At the rVV10 level, Ge8H19AlCl2N2 (P21) shows an electron effective mass of 1.70 m_e.

At the DFT-PBEsol level, SiGeS4 (P1) shows an electron effective mass of 0.98 m_e.

At the SCAN+rVV10 level, Cu4CdHgCl8 (Amm2) (on the lattice of Cu4CdHgBr8) shows an electron effective mass of 0.32 m_e.

At the revTPSS level, hexagonal TiZnO3 ([0001] axis strained uniaxially by +0.5%) shows an electron effective mass of 2.84 m_e.

At the DFT (LDA) level, Al2MgSe4 (R-3m) shows an electron effective mass of 0.16 m_e.

At the BEEF-vdW level, CO (Pnma) shows an electron effective mass of 1.69 m_e.

According to DFT-PBEsol, Ag2SiS3 (P21/c) ((001) biaxial strain, ε = +3%) has an electron effective mass of 0.22 m_e.

According to r²SCAN+rVV10, C4H10Br2CuN10 (P-1) (at 4 GPa) (remark: doubtful) has an electron effective mass of 4.70 m_e.

At the r²SCAN+rVV10+SOC level, ZnHg2MgTe4 (P-4m2) shows an electron effective mass of 0.06 m_e.

According to DFT (LDA), Li3SbS3 (R-3) (+2% (0001) biaxial strain, out-of-plane dimension fixed) (remark: doubtful) has an electron effective mass of 0.89 m_e.

According to DFT-PBEsol, beta-cristobalite SiO2 (I-42d) has an electron effective mass of 0.55 m_e. When SiO2 (amorphous) is measured, the electron mass is 0.5 m_e (film, tunnelling effective mass, thermally grown thin oxide, Fowler-Nordheim tunnelling).

According to AK13, C14H24Si2 (C2/m) (pressurized to 1.5 GPa) (remark: doubtful) has an electron effective mass of 4.00 m_e.

According to DFT-PBEsol, AuSb3O6 (P2/m) (pressurized to 5 GPa) has an electron effective mass of 1.10 m_e.

At the mBJ level, wolframite TaInO4 (P2/c) ((010) biaxial strain, ε = -1%) shows an electron effective mass of 1.22 m_e.

According to mTASK, Au3NbS3Se (R3m) (on the lattice of Ag3NbS3Se) has an electron effective mass of 0.27 m_e.

According to DFT-r2SCAN, zinc blende BeSe (F-43m) (-3% (111) biaxial strain, out-of-plane dimension fixed) has an electron effective mass of 0.34 m_e.

At the DFT-r2SCAN level, Li5RuO4 (C2/m) shows an electron effective mass of 1.90 m_e.

At the rev-vdW-DF2 level, CuAs2O4 (P42/mbc) ((110) biaxial strain, ε = -1.5%) (remark: doubtful) shows an electron effective mass of 2.31 m_e.

According to SG4, MgPb4SSe4 (I4/m) (-0.5% biaxial strain in the (001) plane) has an electron effective mass of 0.19 m_e.

According to DFT-r2SCAN, PtSn2HfS8 (P3m1) has an electron effective mass of 0.59 m_e.

According to r²SCAN+SOC, GaAlSb2 (P3m1) has an electron effective mass of 0.10 m_e.

According to optB88-vdW, C2H12B2N2 (P21/c) (remark: doubtful) has an electron effective mass of 1.35 m_e.

At the r²SCAN+D3(BJ) level, C3H3BrO2 (Cmc21) (pressurized to 4 GPa) (remark: doubtful) shows an electron effective mass of 2.26 m_e.

At the r²SCAN+D3(BJ) level, Bi2Sb2SeTe5 (Cm) shows an electron effective mass of 0.16 m_e.